DFT results

Compound  Symmetry  System  Method  Result
monoclinic hafnia  P21/c, monoclinic  C_O–H_i center  hybrid DFT (HSE06)  metastable charge-state transition level (0/+) referenced to the VBM 3.14 eV; metastable charge-state transition level (0/+) under the CBM 2.54 eV; metastable charge-state transition level (−/0) referenced to the VBM 2.60 eV; metastable charge-state transition level (−/0) under the CBM 3.08 eV; metastable charge-state transition level (3−/2−) referenced to the VBM 3.13 eV; metastable charge-state transition level (3−/2−) under the CBM 2.55 eV
ordered Hf0.5Zr0.5O2  Pc, monoclinic  W_Hf–V_O center, an ordered alloy  hybrid DFT (HSE06)  metastable charge-state transition level (−/0) referenced to the VBM 4.62 eV; metastable charge-state transition level (−/0) under the CBM 0.96 eV; metastable charge-state transition level (2−/−) referenced to the VBM 4.49 eV; metastable charge-state transition level (2−/−) under the CBM 1.09 eV